Calculated properties

(100)-oriented Sn4PbSe5 surface in I4/mmm, #139, 4.3 Å thick layer by DFT-PBE => mean distance to the nearest neighbour 2.796 Å, distance between the film's outermost nuclei 2.156 Å, shortest distance between two atoms 2.784 Å
Ba2AlTaO6 in Fm-3m, neutral Ba vacancy, 40-atom cell by DFT-PBEsol (remark: doubtful: the moment doesn't fit the electron count, so bands are partly filled on this k-mesh) => calculated widest gap near the Fermi level 3.755 eV, calculated gap between filled and empty levels 0.000 eV
AlGaSc2O6 in R3, #146 by DFT-PBE (remark: doubtful: it includes the strain energy of another functional's geometry) => energy of mixing from Ga3AlO6 and Sc3AlO6 in the R3 structure 10.43 meV/atom
(001)-oriented B1 BiY surface, 9.5 Å thick layer by DFT-PBEsol => density of states within about 0.2 eV of the Fermi level 0.145 states/eV per atom
Nb2LiNaO6 in C2/c, #15 by DFT-r2SCAN => highest zone-centre vibration of the computed cell 814.8 cm⁻¹
Sr2ZrSnO6 in P4/mbm by vdW-DF-cx (remark: doubtful: it includes the strain energy of another functional's geometry) => formation energy -3.10 eV/atom
(001)-oriented AlSc2N3 surface in I4/mmm, #139, 6.5 Å thick layer by DFT (LDA) => ionization potential 3.37 eV
(100)-oriented tetragonal ZrO2 surface, 7.2 Å thick layer by revTPSS (remark: doubtful: it includes the strain energy of another functional's geometry) => surface energy 1.07 J/m2 [experimental value: ZrO2 (tetragonal, P42/nmc): mean surface energy 0.9 J/m² (nanostructure, surface enthalpy, nanocrystalline samples, area from XRD crystallite size, oxide melt solution calorimetry)]
(110)-oriented V2CaO6 surface in C2/m, #12, 6.8 Å thick layer by DFT-PBE => calculated band gap 2.85 eV
BiSb3SeTe5, free-standing 2D crystal by DFT (LDA) => ionization potential 5.16 eV
FeNaO2 in C2/m, #12, Vac_Na^0, 32-atom simulation cell, with respect to the elemental phases by SCAN (remark: doubtful: it includes the strain energy of another functional's geometry) => formation energy 2.77 eV
(11-20)-oriented ZnCdSe2 surface in R3m, #160, 4.1 Å thick layer by PET-OMat-S (machine-learned potential) => surface energy 0.20 J/m2